{"compound": "monoclinic zirconium(IV) oxide", "system": "Zr self-interstitial, charge -1, spin 1/2, about C1 symmetry, nucleus: Zr with 7 O at 2.14 to 2.31 Å and 1 Zr at 2.67 Å, with the most spin", "method": "DD-PBE0 on HSE06 geometries", "remark": "hardly checked against measurements for such a metal; much of the isotropic part may be the PAW potential's error; the isotropic part is numerically unsure by about 3 MHz; the orbital term is left out, and may be large; the isotropic part lacks core polarization", "⁹¹Zr Fermi contact term A_iso [MHz]": -2.03}
{"compound": "ordered Hf0.5Zr0.5O2", "space_group": "Pc", "system": "Al-for-Zr substitution, polar orthorhombic phase, Hf and Zr in alternate (001) planes, charge 0, spin 1/2, about C1 symmetry, nucleus: Zr with 7 O at 2.00 to 2.47 Å, 2.47 Å from the atom with the most spin", "method": "PBEsol on HSE06 geometries", "remark": "a lower, rearranged state exists; the isotropic part is numerically unsure by about 3 MHz; the isotropic part lacks core polarization", "⁹¹Zr Fermi contact term A_iso [MHz]": 6.03}